Calculated properties

Formula  Method  Remark  Formation energy relative to CH4(g) and H2(g) [eV]
CH3C(CH)CC(CH2)CH3 on the (10-11) surface of ruthenium  RPBE//rev-vdW-DF2  the same calculation in rev-vdW-DF2 missed its lab check  6.82